hexagonal InN(11-20)/tetragonal GeO2(110) stack by r2SCAN+rVV10 -> work of separation 1.29 J/m², shortest distance across 2.09 Å, interface dipole -2.02 eV